Computed values

When a C atom (bonded to 3 C and Ru; C-C 1.45 to 1.51 Å, C-Ru 2.29 Å) of intact adsorbed Ru(EtCp)2 on pristine rhodium (111) substrate (adsorbed at a surface density of 1.01 × 10¹⁴ per cm²) is calculated with RPBE ΔSCF on r2SCAN+rVV10 geometries (remark: not checked against measurements; partly dissociated, with a bond stretched by over 18%), the core-level C 1s binding-energy shift (relative to C bonded to 3 C and Ru in gaseous Ru(EtCp)2, after adding the adsorbate-free surface's work function) is -0.94 eV.
When the reaction AlCl2* + F* + HCl(g) → AlCl3* + HF(g) at a top Al atom (originally bonded to 3 F and 3 O) on fluorinated α-Al2O3(0001), with 10.2 F per nm² (in a rebuilt form of the surface, 1.37 nm² cell) is calculated with HSE06-D3(BJ)//r2SCAN+rVV10 (remark: not checked against measurements; a state may be metastable; the starting site has a lower form; the surface has many rebuilt forms, and lower ones may exist), the reaction energy of the ligand's uptake is 0.43 eV.
When Os2SrP2 [I4/mmm] (DFT-r2SCAN optimised crystal structure) is calculated with r2SCAN + Boltzmann transport with a constant relaxation time (remark: this method missed its lab check on Hall coefficients for a constant mean free path), the ordinary low-field Hall coefficient RH for B ∥ a at 295 K (negative for electrons) is 3.58 ×10⁻¹⁰ m³/C, the normal Hall coefficient at 295 K in a weak magnetic field parallel to c (negative for n-type conduction) is -6.84 ×10⁻¹⁰ m³/C and the ordinary Hall effect (OHE) coefficient averaged over orientations at 295 K (weak field, negative for electrons) is 0.110 ×10⁻¹⁰ m³/C.
We ran harmonic transition-state theory on r2SCAN+rVV10//rev-vdW-DF2 on the elementary step SiHOCH(CH2N(CH3)2)(CH3)* → SiH* + dmap* over Si-terminated NiSi2(111) (dmap: 1-dimethylamino-2-propoxide) (remark: the same calculation in rev-vdW-DF2 missed its lab check on barriers) and found that its log10 of the forward rate coefficient in s⁻¹ at 200 °C is 10.7, its log10 of the forward rate coefficient in s⁻¹ at 300 °C is 11.1, its log10 of the forward rate coefficient in s⁻¹ at 400 °C is 11.3 and its log10 of the reverse rate constant in s⁻¹ at 300 °C, per site at unit coverages is 6.9.
When a 4-atom Sn cluster on bare cubic TaN(100), distorted (lowest flat-lying form) is calculated with DFT (PBEsol) (remark: a soft, vacancy-free slab, unlike the real crystal), the min. d(Sn–Sn), intracluster is 3.08 angstrom, the shortest distance to a surface N atom is 2.27 angstrom, the cluster net charge from Bader analysis is 0.30 e, the Hirshfeld-partitioned net spin moment on the supported cluster is 0.0 μ_B and the binding energy of the cluster to the surface, relative to the free cluster in the same frozen geometry (positive if bound) is 8.08 eV.
We ran PBE0-D3(BJ)//ωB97X-D3(BJ) on the dipolar dissociation (DD) channel e⁻ + FeI(CO) → I⁻ + [Fe(CO)]⁺ + e⁻ (gas phase) (remark: not checked against measurements) and found that its thermochemical threshold at 0 K is 7.42 eV.
We ran r2SCAN meta-GGA on the Al adatom on Al-terminated D023 Al3Zr(110) (ideal cut, lowest-energy termination) (remark: not checked against measurements; uses lower magnetic states in which it wasn't relaxed) and found that its Vineyard hopping prefactor ν across [-110] is 16 THz and its imaginary frequency of the transition state across [-110] (absolute value) is 2.3 THz.
We ran PBEsol + Boltzmann transport with a constant mean free path on In5CoY [P4/mmm] (DFT-r2SCAN optimised crystal structure) (remark: the same calculation in r2SCAN missed its lab check) and found that its ordinary low-field Hall coefficient RH for B ∥ a at 295 K (negative for electrons) is 2.97 ×10⁻¹⁰ m³/C, its normal Hall coefficient at 295 K in a weak magnetic field parallel to c (negative for n-type conduction) is -2.62 ×10⁻¹⁰ m³/C and its ordinary Hall effect (OHE) coefficient averaged over orientations at 295 K (weak field, negative for electrons) is 1.10 ×10⁻¹⁰ m³/C.
When the gas-phase reaction SiMe3Cl + HF → SiMe3F + HCl is calculated with r2SCAN-D4//PBE0-D3(BJ) (remark: not checked against measurements; the barrier from the reactants' complex may be much higher), the enthalpy of activation, ΔH‡, at T = 298 K for a single step, with separated reactants as the zero of enthalpy is 96.0 kJ mol⁻¹.
When the aqueous conversion of [ZrCl(OH)4(H2O)]⁻ (distorted octahedral, singlet) to [ZrCl(OH)4]⁻ (trigonal bipyramidal, singlet) (balanced by liquid water) is calculated with PBE0-D3(BJ)/SMD//B3LYP-D4 with no outer waters (remark: not checked against measurements), the standard Gibbs energy change at 25 °C is -3.7 kJ mol⁻¹.
When Mo(i) in 4H-SiC [P6_3mc] (4H polytype, neutral charge state, directionally averaged) is calculated with r2SCAN + T-matrix and Boltzmann transport (remark: this method missed its lab check), the κL at room temperature with 1 × 10¹⁷ defects/cm³ is 427 W/(m K), the lattice thermal conductivity at room temperature for a defect concentration of 1 × 10¹⁸ cm⁻³ is 408 W/(m K), the κ_lat(300 K) at a defect concentration of 1×10¹⁹ cm⁻³ is 309 W/(m K) and the phonon thermal conductivity at room temperature and a defect density of 1 × 10²⁰ cm⁻³ is 145 W/(m K).
We ran a collision-limit estimate on ωB97M(2)//PBE0-D3(BJ) on the gas-phase reaction [Y(SH)3]2 → 2 Y(SH)3 (remark: not checked against measurements) and found that its upper-bound log10 k(p→∞) at 200 °C, with k in s⁻¹ is -10.7, its upper-bound log10 k(p→∞) at 300 °C, with k in s⁻¹ is -5.3 and its upper-bound log10 k(p→∞) at 400 °C, with k in s⁻¹ is -1.6.
When an H atom (neighbours Ga at 1.56 Å (which has 3 O), Zn at 2.20 Å (4 O); nearest O at 2.50 and 2.63 Å) at an O vacancy holding one H (charge -1; as H on metal; the missing O was bonded to 2 Ga and 2 Zn; nearest metals Ga at 1.8 Å, Ga at 2.2 Å, Zn at 2.4 Å, Zn at 2.6 Å and Zn at 2.9 Å) in amorphous In-Ga-Zn-O (In:Ga:Zn = 1:3:6) is calculated with HSE06 on r2SCAN geometries (remark: such values missed their lab check, which had only other elements; a learned potential made the glass; metals trap two of the electrons, and in HSE06 such forms are almost never as stable as charge +1), the ²H C_Q is 0.076 MHz and the asymmetry parameter η of the electric field gradient tensor is 0.15.
We ran transition-state theory on HSE06-D3(BJ)//r2SCAN+rVV10 on the reaction [CO2]H* + RuO4 → [CO2]ORuO2(OH)* at a full inhibitor layer of HCOOH (bound by HCOOH + OH* → CHO2* + H2O; 4.1 per nm²), less one molecule per cell, on a-SiO2 with a surface OH coverage of 4.1 per nm² (A = 1.45 nm², P = 10 Pa) (remark: not checked against measurements; one patch of a glass that a learned potential made; the reference layer relaxed to a lower form; the slab has a lower form; with estimated vibrations) and found that its kB T² d ln k/dT for the reaction from the adsorbed state at 250 °C is 0.75 eV, its log10 of the first-order rate constant for reaction of the adsorbed species, in s⁻¹, at 250 °C is 4.5, its log kb (base 10, backward reaction, s⁻¹) at 250 °C is -13.5 and its lg of the reactive collision probability at the surface at 250 °C is -5.2.
When atomic B on the Si-terminated C54-TiSi2(111) surface (axes a < b < c, 1.5 B atoms/nm², most stable site) is calculated with BEEF-vdW on rescaled rev-vdW-DF2 geometries (remark: the same calculation in rev-vdW-DF2 missed its lab check on pure metals; the clean surface is partly reconstructed), the adsorption energy of B relative to gas-phase BH3 − 3/2 H2 (negative = exothermic) is -0.50 eV.
We ran r2SCAN+rVV10 on the reaction Mo(CO)6 → Mo(CO)5* + CO at a full inhibitor layer of butylamine (bound by BuNH2 → C4H11N*; 1.7 per nm²) on a-Si3N4 surface bearing 4.3 NH2 groups and 4.3 NH groups per nm² (supercell area of 1.16 nm²) (remark: one patch of a glass that a learned potential made; the reference layer relaxed to a lower form; the slab has a lower form) and found that its Bader partial charge on the reacting N atom in the transition-state structure is -1.50 e, its Bader partial charge on the reacting Mo atom in the transition-state structure is 1.45 e and its Bader partial charge on the reacting C atom in the transition-state structure is 1.10 e.